r2SCAN+SOC gives tetragonal Ba1 Cr1 S2 (P4/nmm) (-1.5% biaxial strain in the (001) plane) a net spin moment of 1.0 μB per atom.
OFR2 gives monoclinic Na2Co2TeO6 a net spin moment of 0.5 μB per atom.